First-principles data

compound	case	method	remark	activation energy relative to the separately adsorbed reactants [eV]
step from cyclo[CH<sub>2</sub>CHCHCHCHCHCHCH]* and O* (initial state) to cyclo[CCHCH<sub>2</sub>CHCHCHCHCH]* and OH* (final state) on the Rh(100) facet	-	optB88-vdW//rev-vdW-DF2	the same calculation in rev-vdW-DF2 missed its lab check	1.09
reaction Mo(CH2CHCH2)Cp(CO)2* + O* → Mo(CH2CHCH2)(CO)2* + cyclo[CH(O)CHCHCHCH]* on Mo(111)	-	RPBE//rev-vdW-DF2	the barrier may be far too high, as the path may not begin at the reactant's lowest pose; only an estimate, as no saddle converged	1.84
Al(C₂H₅)₃* + RuF₅* → Al(C₂H₅)₃F* + RuF₄* on RuAl(110) (Al/Ru termination)	-	optB88-vdW//rev-vdW-DF2	the same calculation in rev-vdW-DF2 missed its lab check; further bonds break past the saddle	0.50
reaction Hf(NH)Cl<sub>3</sub>* + H* → Hf(NH)Cl<sub>2</sub>* + HCl* on the Hf/N-terminated HfN(100) surface	-	rev-vdW-DF2	this method missed its lab check; freeing the products takes more than this barrier; the path's real top is probably higher; only an estimate, as no saddle converged; a reactant or product has no intact minimum	3.07
the reaction Ru(Me-amd)2(CO)2* + O* → Ru(Me-amd)2(CO)* + CO2* on Ru(0001)	Me-amd: N,N'-dimethylacetamidinate	rev-vdW-DF2	this method missed its lab check; the saddle is only one stage's, and another may be higher; a lower path, on which other bonds change too, may exist; the barrier may be far too high, as the path may not begin at the reactant's lowest pose; DFT didn't follow the whole path	2.24
reaction Ir(CH2CHCHCH2)(Cp)* + O* → Ir(CH2CHCHCH2)* + cyclo[CH(O)CHCHCHCH]* on Ir(211)	-	rev-vdW-DF2	this method missed its lab check; the path may rise further; a lower minimum lies just before the saddle; only an estimate, as no saddle converged	2.30
the reaction Ni(tmeda)Cl2* + SiH3* → Ni(tmeda)Cl* + SiH3Cl* on Ni/Si-terminated NiSi(010) (axes b < a < c)	tmeda: tetramethylethylenediamine	r2SCAN+rVV10//rev-vdW-DF2	the same calculation in rev-vdW-DF2 missed its lab check; a pose with a barely broken bond is lower; the path may rise further; only an estimate, as no saddle converged	0.39
reaction ZrCp2Cl2* + Al(CH3)2* → ZrCp2Cl* + Al(CH3)2Cl* on Al-terminated D023-ZrAl3(110)	-	rev-vdW-DF2	this method missed its lab check; only an estimate, as no saddle converged	0.53
the reaction Si3H8* + F* → SiH3SiH2SiH2* + HF* on Si-terminated C54-TiSi2(111) precovered with 13.2 F per nm²	1.36 nm² cell	r2SCAN+rVV10//rev-vdW-DF2	the same calculation in rev-vdW-DF2 missed its lab check on clean surfaces' barriers; the surface itself rearranges; the layer rearranges into a lower form than its reference; it may split as it lands; the layer has a lower arrangement that the search missed; the barrier may be too high, as the path starts above the reactants' lowest state; the search may have missed a lower arrangement of the layer; may include a further rebuilding of the surface; the layer is metastable	2.81